Simulation summary

According to unimolecular rate theory on CCSD(T)//PBE0-D3(BJ), gaseous Al(Me-amd)(C2H5)2 (10 Pa in 100 Pa of N2, Me-amd: N,N'-dimethylacetamidinate) (remark: the same calculation in ωB97M-V missed its lab check on main-group rates) has a log10(total rate constant/s⁻¹) for single-step unimolecular thermal decomposition at 400 °C of -2.9. At the unimolecular rate theory on PBE0-D3(BJ) level, gaseous Zn(iPr-amd)(C2H5) (10 Pa in 100 Pa of N2, iPr-amd: N,N'-diisopropylacetamidinate) (remark: the same calculation in ωB97M-V missed its lab check on main-group rates; faster routes may be missing) shows a log10(total rate constant/s⁻¹) for single-step unimolecular thermal decomposition at 400 °C of -1.4.